Calculated properties

short-circuited Ru(0001)/Pca2_1-Hf0.5Zr0.5O2(111)/Ru(0001) heterostructure, 6 cation planes thick, ordered alloy, hcp Ru strained to fit the film, abrupt single-domain model, polarization counted from cubic fluorite by PBEsol on r2SCAN+rVV10 geometries (remark: the same calculation in r2SCAN+rVV10 missed its lab check; includes any change in the interface's bonding) → change in the interfacial barrier EC − EF on ferroelectric switching (P away from minus toward the electrode) -0.19 eV
H adatom on Mo(110) already carrying 4.5 N(CH3)2 species/nm², 1.12 nm² cell by r2SCAN+rVV10//rev-vdW-DF2 (remark: the same calculation in rev-vdW-DF2 missed its lab check on clean surfaces) → formation energy with H2(g) as the reference state -0.83 eV, adsorption energy penalty vs. the clean surface (positive = weaker binding) -0.02 eV
8-formula-unit perovskite CaTiO3 cell containing 1 Sc and 1 Nb in place of Ti atoms, lowest arrangement found, stress-free, space group P1, pseudocubic axes a ≤ b ≤ c by GGA-PBEsol (remark: not checked against measurements) → unit-cell edge length a 3.824 Å, b 3.839 Å, c lattice parameter 3.847 Å, V/f.u. 56.45 Å3, average M–X–M angle between connected octahedra 152.0 °, maximum deviation from 90° of the angles between lattice vectors 1.4 °
the aqueous half-reaction [Ni(OH)2(H2O)4]⁺ + e⁻ ⇌ [Ni(OH)2(H2O)4] by PBE0-D3(BJ)/SMD//B3LYP-D4 with no outer waters and a literature proton hydration energy (remark: the same calculation in ωB97M-V/SMD missed its lab check; the method's mean absolute error on like measurements is 0.38 V) → standard reduction potential vs. SHE 1.36 V
gaseous GeCl3(O2CH), name: trichloro(formato)germane by ωB97M-V//ωB97X-D3(BJ) → contribution of chlorine 3p atomic orbitals to the molecular orbital holding the excess electron in the relaxed anion 48 %, contribution of germanium 4s atomic orbitals to the molecular orbital holding the excess electron in the relaxed anion 30 %, contribution of germanium 4p atomic orbitals to the molecular orbital holding the excess electron in the relaxed anion 14 %, rms radius of the added electron's orbital at the anion equilibrium geometry 2.2 Å
the 180° domain wall on (10-10) in wurtzite Zn0.917Mg0.083O, the zigzag inversion boundary IDB*, one random arrangement of 216 sites by HSE06 on r2SCAN+rVV10 geometries (remark: not checked against measurements) → domain wall formation energy per unit area 142 mJ/m², mean DW migration barrier, planar wall, per step 230 mJ/m²
aqueous equilibrium [Zn(C6H5O7)(H2O)3]⁻ ⇌ [Zn(C6H5O7)(OH)(H2O)]²⁻ + H2O + H⁺, ligand, in any protonation state: citrate by ωB97M-V/SMD//B3LYP-D4 with 12 explicit outer waters (remark: this method missed its lab check; the method's mean absolute error on like measurements is 1.6 log units) → acid ionization constant (pK_a) at 25 °C 13.5, standard reaction Gibbs energy at 25 °C 77.0 kJ mol⁻¹
reduced-density amorphous InGaZnO4 (ρ = 5.24 g cm⁻³), H atom (neighbours Ga at 1.63 Å (which has 3 O), Zn at 1.75 Å (3 O); nearest O at 2.68 and 2.74 Å) at interstitial H (charge -1; as H on metal; nearest metals Ga at 1.6 Å, Zn at 1.7 Å, In at 3.3 Å, Ga at 3.4 Å and In at 3.4 Å) by r²SCAN (remark: such values missed their lab check, which had only other elements; a learned potential made the glass; usually not the lowest form at this charge) → C_Q (e²qQ/h) of ²H 0.053 MHz, EFG tensor asymmetry 0.75
S-site-doped 2H-WS2 (P63/mmc) with an atomic ratio P/(S + P) of 1% (3.7×10²⁰ cm⁻³), bulk layered crystal, periodic array of neutral dopants, at the undoped r2SCAN+rVV10 lattice, no spin-orbit coupling by LAK on r2SCAN+rVV10 geometries (remark: not checked against measurements) → energy of the VBM above the Fermi level for the undoped host at the same hole concentration, assuming rigid bands 0.277 eV, density of states at the Fermi energy for a rigid-band model of the pristine host with equal hole density 2.1e+21 per eV per cm³
bare TiN(100), reaction Ta(NMe2)5 → C10H29N5Ta* + H* (by C-H scission, with the H going to the surface's N; Ta(NMe2)5 = pentakis(dimethylamido)tantalum), 1.16 nm² cell by r2SCAN+rVV10 (remark: not checked against measurements) → energy change of reaction from isolated reactants to adsorbed products -1.29 eV
second intermediate (Int2) for HF2⁻ attack on GeF3-SnH3 (a cluster representing GeSn) leading to Ge–Sn bond rupture in water, 3 further explicit waters, etchant at 1 mol/L, associative path; at this point: adduct by B3LYP-D4/C-PCM → Ge–Sn(leaving group) distance 2.631 Å
monoclinic HfO2 (P21/c), Co on Hf's site, charge -2, spin 3/2, about C1 symmetry, nucleus: Co with 6 O at 2.06 to 2.29 Å, part of the defect and with the most spin by HSE (remark: transition-metal guests' couplings missed their lab check; the orbital term is left out, and may be large) → smallest-magnitude principal value of the ⁵⁹Co hyperfine tensor -144 MHz, cobalt-59 hyperfine coupling tensor eigenvalue with the second-largest absolute value -178 MHz, largest-magnitude principal value of the ⁵⁹Co hyperfine tensor -205 MHz, core contribution to the ⁵⁹Co Fermi-contact hyperfine constant -238 MHz
gaseous SiOBr, name: bromooxosilicon by r2SCAN-D4//ωB97X-D3(BJ) → adiabatic ionization energy 9.18 eV
Sn(NMe2)4 adsorbed on dried amorphous SiO2, with strained, exposed Si and 1.4 free OH per nm², coverage 0.69 per nm², intact by r2SCAN+rVV10 (remark: one small patch, and a learned potential made the glass; the surface is metastable, as it has a lower form) → adsorbate charge state from Bader charge analysis (net charge, electron gain negative) -0.01 e, change in vacuum level on adsorption -1.37 eV
native oxide of tungsten, modeled as amorphous WO3 with 4.1 OH per nm², reaction Ru(tmm)(CO)3 → Ru(tmm)(CO)2* + CO (Ru(tmm)(CO)3 = tricarbonyl(trimethylenemethane)ruthenium) at a full inhibitor layer of trimethoxy(propyl)silane (bound by Si(nPr)(OMe)3 + H* → SiC5H13O2* + CH4O; 2.0 per nm²), less one molecule per cell,, 1.46 nm² cell by optB88-vdW//r2SCAN+rVV10 (remark: not checked against measurements; from a constrained structure, not a true saddle; one patch of a glass that a learned potential made) → ETS relative to the separated reactants 1.10 eV, surface reaction barrier starting from the adsorbed state 2.16 eV, change in transition-state energy on inhibition, inhibited minus uninhibited, most favourable site on each surface 0.36 eV
InCl3 adsorbed on Si0.5Ge0.5(100)-(2×1), with one H on each dimer atom, coverage 0.82 per nm², intact by r2SCAN+rVV10 (remark: not checked against measurements; one random arrangement of the alloy; counts from the monomer, though the vapour can be largely dimers; at best metastable, as a reacted form is lower in r2SCAN+rVV10) → E_slab+ads − E_slab − E_ads,free -0.83 eV
isolated neutral Cr–Cu atom pair, lowest electronic state found, head-on collision, by centre-of-mass energy by scalar-relativistic MP2 (remark: not checked against measurements) → distance of closest approach r0 at E = 1 eV 1.811 Å, distance of closest approach r0 at E = 300 eV 0.720 Å, distance of closest approach r0 at E = 1000 eV 0.520 Å, distance of closest approach r0 at E = 3000 eV 0.3649 Å
H interstitial in amorphous In-Ga-Zn-O (In:Ga:Zn = 4:1:1), Fermi level at the conduction band minimum, against ½H2 by HSE06 (relaxed in HSE06) (remark: a learned potential made the glass; not checked against measurements) → standard deviation of the formation energy over sites, charge state +1 0.18 eV, standard deviation of the formation energy over sites in charge state -1 (only hydride configurations counted for charge -1) 0.28 eV
gas-phase electron-impact dissociative ionization RuO2Br2 + e⁻ → Br⁺ + RuO2Br + 2e⁻ by ωB97M-V//ωB97X-D3(BJ) (remark: not checked against measurements) → minimum energy thermochemically required for the reaction at 0 K 13.47 eV
gaseous SiF(OMe)⁺, doublet, cation of: fluoro(methoxo)silicon by ωB97X-D3(BJ) → Si Hirshfeld charge 0.93 e, F Hirshfeld charge -0.09 e, Hirshfeld charge on the methoxy ligand 0.15 e, Hirshfeld spin on Si 0.75, Hirshfeld spin on F 0.09, OCH3 group spin population (Hirshfeld) 0.16
gaseous RhCl(PF3)2⁺, cation of: chlorobis(trifluorophosphine)rhodium by ωB97M-V//ωB97X-D3(BJ) → spin multiplicity of the ground state 2
amorphous Si3N4 with 4.3 NH2 and 4.3 NH per nm², reaction N-H* + Hf(NMe2)4 → N-Hf(NMe2)3* + HNMe2 (Hf(NMe2)4 = tetrakis(dimethylamido)hafnium) at a full inhibitor layer of acetylacetone (enol) (bound by Hacac + NH2* → C5H7O2* + NH3; 3.4 per nm²), 1.16 nm² cell by optB88-vdW//r2SCAN+rVV10 (remark: not checked against measurements; from a constrained structure, not a true saddle; its edge-sharing tetrahedra may be unusually reactive; one patch of a glass that a learned potential made; the slab has a lower form) → ETS relative to the separated reactants 4.78 eV, surface reaction barrier starting from the adsorbed state 5.95 eV, change in transition-state energy on inhibition, inhibited minus uninhibited, most favourable site on each surface 5.72 eV
gas-phase electron-impact dissociative ionization e + H2O2 → OH⁺ + OH + 2e, parent molecule: hydrogen peroxide by B2GP-PLYP-D3(BJ)//ωB97X-D3(BJ) (remark: this method's mean absolute error is over its lab check's limit) → minimum energy thermochemically required for the reaction at 0 K 14.84 eV
B20 CoSi (P213), vacancy of Co by RPBE (remark: not checked against measurements) → Ω_rel -3.0 Å3, biaxial strain coefficient of the formation energy, (001) plane, tensile strain positive 47 meV/%, strain coefficient of the formation energy for uniaxial stress along [100], tension positive 17 meV/%
monoclinic (P21/c) HfO2 with Sc on 6.25% of the cation sites and compensating vacancies on 1.56% of the O sites, clamped to the polar phase's (001) plane at -3% biaxial strain, in its own lowest orientation, one quasi-random Hf30Sc2O63 cell by GGA-PBEsol (remark: not checked against measurements) → energy relative to the polar orthorhombic Pca2_1 film -48.8 meV per formula unit
AlH2(CH3O) adsorbed on the Al-terminated Al3Ta(110) surface by RPBE//rev-vdW-DF2 (remark: the same calculation in rev-vdW-DF2 missed its lab check) → chemisorption or physisorption energy (negative if bound) -1.84 eV, E_f (vs. Al(s), CH4(g), H2O(g), H2(g)) -0.40 eV
isolated Ag atom adsorbed at the B-type ledge of Cu(111) (triangular microfacet geometry) by transition-state theory on r2SCAN+rVV10 (remark: this method missed its lab check on barriers) → jump rate per path parallel to the step at its foot, 25 °C 1.3e+07 s⁻¹, jump rate per path parallel to the step at its foot, 100 °C 1.4e+08 s⁻¹, jump rate per path parallel to the step at its foot, 250 °C 2e+09 s⁻¹, jump rate per path parallel to the step at its foot, 400 °C 9.1e+09 s⁻¹
gas-phase dissociative electron attachment e⁻ + WMe5 → WMe4 + CH3⁻ by r2SCAN-D4//ωB97X-D3(BJ) (remark: not checked against measurements) → minimum energy thermochemically required for the reaction at 0 K 1.70 eV
gas-phase reaction Al(N(CH3)2)Cl2 → Al(N(CH3)2)Cl + Cl by a collision-limit estimate on PBE0-D3(BJ) with Lindemann falloff (remark: not checked against measurements) → lg(k_upper / s⁻¹) at 300 °C, 100 Pa of N2 -26.7
gaseous imidazole, C atom (bonded to H, C and N; the lower in binding energy of 2 such), isolated molecule by r2SCAN+rVV10 → d_C-H 1.08 Å, d_C-C 1.37 Å, d_C-N 1.37 Å
SiH3(NMe2) adsorbed on bare α-MoO3(010), coverage 0.77 per nm², intact by RPBE-D3//r2SCAN+rVV10 (remark: not checked against measurements; the gap nearly closes, so it's sensitive to the cell and method; at best metastable, as a reacted form is lower in r2SCAN+rVV10) → E_slab+ads − E_slab − E_ads,free -0.48 eV
amorphous In-Zn oxide (In:Zn = 1:5), Zn atom (neighbours O at 1.90, 1.91 and 1.96 Å; H at 1.71 Å; nearest metal Zn at 3.01 Å; 1.71 Å from the defect) at an O vacancy holding two H (charge +1; as two H on metals; the missing O was bonded to 4 Zn; nearest metals Zn at 1.8 Å, Zn at 1.9 Å, Zn at 2.3 Å, Zn at 2.4 Å and Zn at 3.1 Å) by r²SCAN (remark: a learned potential made the glass; the structure isn't a minimum in HSE06; the isotropic part lacks core polarization; this form is never the stable one in HSE06) → ⁶⁷Zn Fermi contact coupling constant -15.9 MHz, ⁶⁷Zn hyperfine principal value (smallest in magnitude) -0.2 MHz, ⁶⁷Zn hyperfine tensor eigenvalue of second-largest magnitude -18.8 MHz, principal ⁶⁷Zn HFCC (largest in magnitude) -28.6 MHz